DFT results

rev-vdW-DF2 run on Q³ α-cristobalite SiO₂(101) surface (4.9 SiOH nm⁻²), band of the rock of NH2 bonded to N and Ru (mixed with the twist of NH2 bonded to N and Ru; one mode per cell) at the reacting site after the step O-Ru(EtCp)* + N2H4 → O-Ru(NHNH2)* + EtCpH (earlier: Ru(EtCp)(dmpd) binds at O-H and loses dmpd as Hdmpd; dmpd = 2,4-dimethylpentadienyl), slab model with a cell area of 1.6 nm² (remark: not checked against measurements; the product may have lower forms; less sure, as it couples to atoms that were held) finished: IR intensity per cell with the field normal to the surface = 4.1 km/mol
HSE06 run on ferroelectric orthorhombic hafnium oxide, oxygen–zirconium defect pair (Oᵢ–Zr_Hf), charge +1, spin 1/2, about C1 symmetry, nucleus: O with 2 Hf at 2.06 to 2.10 Å and 1 Zr at 2.18 Å, 3.4 Å from the atom with the most spin (remark: this charge is never the stable one; the electron may be partly the host's own) finished: ¹⁷O HFC principal value Aii (lowest in magnitude) = -0.33 MHz, oxygen-17 hyperfine interaction tensor eigenvalue with the middle absolute value = -0.38 MHz, largest-magnitude principal value of the ¹⁷O hyperfine tensor = -11.8 MHz, core-polarization contribution to the ¹⁷O isotropic hyperfine coupling constant = 3.02 MHz